Relaxed structures from a DFT study of OH adsorbed on 4H-SiC(000-1), with one H on each top C atom

They can include metastable forms and reference structures, such as a clean host or a free molecule. Learned potentials proposed many of the starting structures, and made any amorphous part.

A slab (C48H25OSi48, net moment 1 μB), relaxed in r2SCAN+rVV10 with the first 36 atoms held:
122
Lattice="10.6518 0 0 -5.3259 9.2248 0 0 0 28" pbc="T T F"
H 0 0 5
H 5.326 0 5
H 2.663 1.537 5
H 7.989 1.537 5
H 0 3.075 5
H 5.326 3.075 5
H -2.663 4.612 5
H 2.663 4.612 5
H 0 6.15 5
H 5.326 6.15 5
H -2.663 7.687 5
H 2.663 7.687 5
Si 0 0 6.491
Si 5.326 0 6.491
Si 2.663 1.537 6.491
Si 7.989 1.537 6.491
Si 0 3.075 6.491
Si 5.326 3.075 6.491
Si -2.663 4.612 6.491
Si 2.663 4.612 6.491
Si 0 6.15 6.491
Si 5.326 6.15 6.491
Si -2.663 7.687 6.491
Si 2.663 7.687 6.491
C 3.551 0 7.114
C 8.877 0 7.114
C 0.888 1.537 7.114
C 6.213 1.537 7.114
C -1.775 3.075 7.114
C 3.551 3.075 7.114
C 0.888 4.612 7.114
C 6.213 4.612 7.114
C -1.775 6.15 7.114
C 3.551 6.15 7.114
C -4.438 7.687 7.114
C 0.888 7.687 7.114
Si 3.551 -0.001 9.006
Si 8.876 0 9.005
Si 0.888 1.537 9.005
Si 6.214 1.538 9.005
Si -1.775 3.074 9.005
Si 3.551 3.076 9.005
Si 0.888 4.611 9.005
Si 6.214 4.612 9.005
Si 3.55 6.15 9.005
Si -1.775 6.15 9.006
Si -4.438 7.687 9.006
Si 0.888 7.687 9.005
C -0.001 0 9.638
C 5.327 0 9.638
C 2.664 1.538 9.638
C 7.989 1.537 9.64
C 0 3.075 9.64
C 5.326 3.075 9.64
C -2.662 4.611 9.638
C 2.663 4.612 9.64
C 0.001 6.149 9.638
C 5.325 6.15 9.638
C -2.663 7.687 9.642
C 2.663 7.687 9.64
Si 5.329 0.003 11.522
Si 10.647 0.001 11.521
Si 2.664 1.542 11.521
Si 7.989 1.537 11.524
Si 0 3.074 11.524
Si 5.326 3.075 11.524
Si 2.663 4.612 11.524
Si 7.99 4.608 11.521
Si 0.004 6.146 11.521
Si 5.321 6.149 11.521
Si -2.663 7.687 11.528
Si 2.663 7.687 11.524
C 1.772 0.006 12.142
C 7.098 6.143 12.142
C -0.88 7.687 12.144
C 7.102 0 12.154
C -0.888 1.538 12.154
C 4.438 1.537 12.154
C 1.775 3.076 12.154
C 7.101 3.074 12.154
C -0.888 4.612 12.154
C 4.437 4.612 12.154
C 1.777 6.149 12.154
C 4.438 7.687 12.153
Si 1.764 0.017 14.045
Si 7.104 0 14.046
Si 4.437 1.538 14.046
Si 9.763 1.537 14.047
Si 1.774 3.077 14.046
Si 7.1 3.072 14.046
Si -0.889 4.612 14.046
Si 4.437 4.612 14.047
Si 1.778 6.149 14.046
Si 7.09 6.132 14.045
Si -0.871 7.687 14.047
Si 4.441 7.687 14.047
C -2.664 7.687 14.48
C 5.328 0.002 14.645
C 10.649 0.001 14.645
C 2.663 1.541 14.644
C 7.989 1.537 14.642
C 0 3.075 14.641
C 5.325 3.074 14.641
C 2.663 4.612 14.642
C 7.989 4.609 14.644
C 0.002 6.147 14.645
C 5.323 6.148 14.645
C 2.664 7.687 14.641
H 5.332 0.004 15.746
H 2.656 1.538 15.745
H 7.99 1.536 15.743
H 0 3.073 15.742
H 5.326 3.077 15.742
H 2.664 4.613 15.743
H 7.982 4.611 15.745
H 0.007 6.145 15.746
H 5.332 6.155 15.745
H 2.668 7.687 15.742
H -5.32 9.22 15.745
H -3.234 7.687 16.444
O -3.601 7.687 17.347
H -2.826 7.684 17.916

A slab (C48H25OSi48, net moment 1 μB), relaxed in r2SCAN+rVV10 with the first 36 atoms held:
122
Lattice="10.6518 0 0 -5.3259 9.2248 0 0 0 28" pbc="T T F"
H 0 0 5
H 5.326 0 5
H 2.663 1.537 5
H 7.989 1.537 5
H 0 3.075 5
H 5.326 3.075 5
H -2.663 4.612 5
H 2.663 4.612 5
H 0 6.15 5
H 5.326 6.15 5
H -2.663 7.687 5
H 2.663 7.687 5
Si 0 0 6.491
Si 5.326 0 6.491
Si 2.663 1.537 6.491
Si 7.989 1.537 6.491
Si 0 3.075 6.491
Si 5.326 3.075 6.491
Si -2.663 4.612 6.491
Si 2.663 4.612 6.491
Si 0 6.15 6.491
Si 5.326 6.15 6.491
Si -2.663 7.687 6.491
Si 2.663 7.687 6.491
C 3.551 0 7.114
C 8.877 0 7.114
C 0.888 1.537 7.114
C 6.213 1.537 7.114
C -1.775 3.075 7.114
C 3.551 3.075 7.114
C 0.888 4.612 7.114
C 6.213 4.612 7.114
C -1.775 6.15 7.114
C 3.551 6.15 7.114
C -4.438 7.687 7.114
C 0.888 7.687 7.114
Si 8.877 0 9.005
Si 0.888 1.538 9.006
Si 6.213 1.537 9.005
Si -1.775 3.075 9.006
Si 3.551 3.075 9.005
Si 0.888 4.612 9.006
Si 6.213 4.612 9.005
Si -1.775 6.15 9.005
Si 3.551 6.15 9.005
Si -4.438 7.686 9.005
Si 0.888 7.688 9.005
Si -1.775 9.224 9.005
C 5.326 0 9.64
C 2.664 1.536 9.638
C 7.988 1.537 9.638
C 0 3.074 9.642
C 5.326 3.075 9.64
C -2.664 4.612 9.638
C 2.664 4.613 9.638
C 5.326 6.15 9.64
C 0.001 6.15 9.638
C -2.663 7.687 9.64
C 2.663 7.687 9.64
C -5.325 9.224 9.639
Si 5.326 -0.001 11.524
Si 2.667 1.534 11.521
Si 7.985 1.536 11.522
Si 0 3.074 11.529
Si 5.326 3.075 11.524
Si 2.667 4.616 11.521
Si 7.985 4.613 11.521
Si 5.326 6.149 11.524
Si 0.002 6.154 11.522
Si -2.662 7.687 11.524
Si 2.663 7.687 11.524
Si 5.327 9.22 11.522
C 9.761 1.53 12.144
C 1.783 3.074 12.142
C -0.891 4.618 12.142
C 1.776 0 12.154
C 4.44 1.536 12.154
C 7.102 3.075 12.154
C 4.44 4.612 12.154
C 1.776 6.149 12.154
C -3.551 6.15 12.154
C -0.887 7.688 12.155
C 4.439 7.686 12.154
C 1.775 9.224 12.154
Si 1.777 0 14.046
Si 4.441 1.536 14.046
Si 9.757 1.523 14.047
Si 1.797 3.075 14.045
Si 7.102 3.075 14.046
Si -0.897 4.63 14.045
Si 4.439 4.613 14.047
Si 1.775 6.147 14.047
Si -3.552 6.152 14.046
Si -0.887 7.688 14.047
Si 4.437 7.684 14.046
Si 1.774 9.222 14.046
C 0.001 3.076 14.479
C 5.327 0 14.642
C 2.666 1.535 14.644
C 7.986 1.536 14.645
C 5.327 3.075 14.641
C 2.667 4.614 14.645
C 7.986 4.614 14.645
C 5.326 6.15 14.642
C 0.001 6.153 14.645
C -2.663 7.688 14.641
C 2.663 7.686 14.641
C -5.325 9.221 14.645
H 2.668 1.542 15.745
H 7.982 1.534 15.746
H 5.325 3.075 15.742
H -2.661 4.618 15.745
H 2.658 4.61 15.745
H 0.003 6.143 15.745
H 5.325 6.149 15.743
H -2.661 7.686 15.742
H 2.661 7.682 15.742
H 0 9.223 15.743
H 5.327 9.216 15.746
H 0.295 3.56 16.445
O 0.496 3.86 17.351
H 0.122 3.176 17.913
